| compound | system | functional | remark | ¹⁴N Fermi contact hyperfine constant [MHz] | dipolar hyperfine coupling T of ¹⁴N (A∥ = A_iso + 2T) [MHz] |
|---|---|---|---|---|---|
| w-aluminium nitride | Al-site Sc next to an interstitial H atom, charge 0, spin 1/2, about Cs symmetry, nucleus: N with 3 Al at 1.86 to 1.87 Å and 1 Sc at 2.05 Å, 2.44 Å from the atom with the most spin, mean of 2 alike | r²SCAN on HSE06 geometries | this charge is never the stable one; in a test radical the isotropic part was over 25% off the all-electron value | 4.95 | 2.33 |